Simulation summary

antipolar Pbca-Hf0.5Zr0.5O2 with 6.25% of the host cations replaced by titanium, clamped to the polar phase's (001) plane at +2% biaxial strain, in its own lowest orientation, one quasi-random Hf15Zr15Ti2O64 cell
functional: r²SCAN+rVV10
remark: not checked against measurements
shortest edge of the pseudocubic cell: 4.913 Å
middle edge of the pseudocubic cell: 5.119 Å
longest edge of the pseudocubic cell: 5.348 Å

aluminum and tungsten co-doped tetragonal-phase Hf0.5Zr0.5O2 (P42/nmc), at 12.5% and 6.25% of cation sites, respectively, stress-free, one quasi-random Hf13Zr13Al4W2O64 cell
functional: GGA-PBEsol
remark: not checked against measurements; the tetragonal cell is distorted, and is tetragonal only on average
shortest edge of the pseudocubic cell: 5.021 Å
middle edge of the pseudocubic cell: 5.033 Å
longest edge of the pseudocubic cell: 5.205 Å

polar orthorhombic (Pca21) Hf0.5Zr0.5O2 with Sc on 6.25% of the cation sites and compensating vacancies on 1.56% of the O sites, clamped to the polar phase's (001) plane at -2% biaxial strain, in its own lowest orientation, one quasi-random Hf15Zr15Sc2O63 cell
functional: r²SCAN
remark: not checked against measurements
shortest edge of the pseudocubic cell: 4.950 Å
middle edge of the pseudocubic cell: 5.152 Å
longest edge of the pseudocubic cell: 5.280 Å

P21/c monoclinic phase of Hf0.5Zr0.5O2 with Y dopants at 12.5% of cation sites and charge-neutralizing O vacancies at 3.12% of sites, clamped to the polar phase's (001) plane at +2% biaxial strain, in its own lowest orientation, one quasi-random Hf14Zr14Y4O62 cell
functional: DFT-LDA
remark: not checked against measurements
shortest edge of the pseudocubic cell: 5.125 Å
middle edge of the pseudocubic cell: 5.137 Å
longest edge of the pseudocubic cell: 5.299 Å